## trigonal RuAcNaH₆ (space group P3m1), 99Ru Mössbauer spectrum
r2SCAN results
Ru IS vs. Ru metal: -0.22 mm/s
quadrupole coupling eQV_zz at the Ru site: -0.15 mm/s
EFG V_zz (Ru): -1.95 ×10²¹ V/m²
EFG asymmetry (Ru): 0.00

## Pr2(CN2)3 (space group C2/m)
r2SCAN results
volume: 14.5 Å³ per atom